Calculated properties

rev-vdW-DF2 run on SiClI3 adsorbed on Si-terminated ZrSi2(021) (axes c < a < b) (remark: some starts fell apart, so it may be short-lived) finished: change in zero-point vibrational energy (ZPVE) upon adsorption = -0.01 eV, net atoms-in-molecules (AIM) charge of the adsorbate = -0.35 e, adsorption-induced work function change at a coverage of one adsorbate per 0.92 nm² = -0.30 eV, upper end of the adsorbate's harmonic vibrational spectrum = 503 cm^-1
HISS run on an O vacancy near the interface of amorphous SiO2 on amorphous InGaZnO4 (model 2), 6.4 Å into the amorphous InGaZnO4 from interface 2, at a site bonded to 2 Ga + 1 In + 1 Zn (remark: one site in one model; one charge is only metastable; the glass itself may hold the carrier; includes a wider rearrangement of the stack; not converged with the cell's size; a lower structure may be missing; the same calculation in HSE06 missed its lab check) finished: trap energy ET − EV for the +2/0 transition, with respect to the a-InGaZnO₄ valence band = 3.98 eV